formula & space group & system & method & result \\
\hline
β-brass (CuZn) & Pm$\bar{3}$m, #221 & 10 GPa & rSCAN & DOS within ~0.2 eV of E$_{F}$ 0.226 states/eV per atom; mean carrier speed at the Fermi energy 14.25 10⁵ m/s \\
Co3 Mn4 O12 Sr1 & Im$\bar{3}$, #204 & - & PBE+U & volume 10.4 Å^3/atom \\
rock-salt ZrN & - & - & DFT (LDA) & DOS within ~0.2 eV of E$_{F}$ 0.318 states/eV per atom; mean carrier speed at the Fermi energy 10.57 10⁵ m/s \\
ZrSnS2Se2 & - & sheet, -0.5% biaxial strain in its plane & DFT (r2SCAN) & electron affinity 6.20 eV \\